crystal, case, theory, remark, result
B20 PdGa (111) deposited on hexagonal indium nitride (10-10), -, r2SCAN+rVV10, -, minimum distance across the interface d_min 1.86 Å; interface dipole potential step ΔV -0.23 eV
Co impurity on the Ti site at the interface between C54-phase TiSi2(311) and Si(111), 1.3 x 10^14 cm^-2, r²SCAN, another sort of site lies lower; the contact is strongly strained; an idealized interface; this method failed its lab check, segregation energy referenced to the C54-TiSi2 interior (negative favours the interface) -1.66 eV
tetragonal titanium aluminide (101) deposited on rhombohedral BiAlO3 (11-20), -, r2SCAN+rVV10, -, minimum distance across the interface d_min 1.81 Å
Nb3Au/amorphous hafnium silicate interface, -, r2SCAN with HSE06 band edges, a learned potential made the glass; doubtful, hole barrier height 4.535 eV